Simulation summary

At the rev-vdW-DF2 level, Si2Cl6* → SiCl2SiCl3* + Cl* on a NiSi(111) slab (Ni/Si-terminated) with a preadsorbed Cl coverage of 5.2 nm⁻² (1.16 nm² cell) (remark: the barrier may be too high, as the path starts above the reactants' lowest state; the layer rearranges into a higher form than its reference, and a lower one may exist; the search may have missed a lower arrangement of the layer) shows a stretched Si-Cl bond length in the TS geometry (bond breaking) of 2.34 Å, a magnitude of the imaginary frequency at the transition state in the rigid-slab approximation of 113 1/cm, a net Bader charge of the adsorbate at the transition state of -0.24 e and a ZPVE correction to the forward barrier height of -0.02 eV. According to rev-vdW-DF2, the surface reaction SiH2Cl2* → SiH2Cl* + Cl* over Si-terminated CoSi2(111) with a preadsorbed cyclopentadienyl density of 4.0 per nm² (1.49 nm² cell) (remark: the layer has a lower arrangement that the search missed; the barrier may be too low, as DFT didn't follow the whole path) has a stretched Si-Cl bond length in the TS geometry (bond breaking) of 3.01 Å, a magnitude of the imaginary frequency at the transition state in the rigid-slab approximation of 55 1/cm, a net Bader charge of the adsorbate at the transition state of -0.71 e and a ZPVE correction to the forward barrier height of -0.08 eV.